Simulation summary

r²SCAN with spin–orbit coupling gives Cd₅Te₄S [R3m] a r2SCAN gap with the coupling of 0.49 eV. r²SCAN with spin–orbit coupling gives AuP [Imma] a r2SCAN gap with the coupling of 0.79 eV. r²SCAN with spin–orbit coupling predicts that CsBiGeCl₆ [P312] has a r2SCAN gap with the coupling of 2.66 eV. r²SCAN with spin–orbit coupling predicts that Cs₂Li₃GaO₄ [Ibam] has a r2SCAN gap with the coupling of 4.63 eV.